When AuCu3-type MgPd₃ ((001) top surface, current in that plane and perpendicular to [100], single crystal with fully diffuse surfaces) is calculated with r²SCAN + a Boltzmann size-effect model (remark: not checked against measurements; its bulk resistivity comes from a calculation that missed its lab check), the square-wire resistivity at 295 K (5 nm wide) is 26.7 μΩ cm, the square-wire resistivity at 295 K (10 nm wide) is 18.0 μΩ cm and the square-wire resistivity at 295 K (20 nm wide) is 13.1 μΩ cm. We ran ωB97X-D3(BJ) on gaseous Ta(CF3)F4⁺ (doublet, cation of: tetrafluoro(trifluoromethyl)tantalum) and found that its Hirshfeld spin population on each lone F on the central Ta is 0.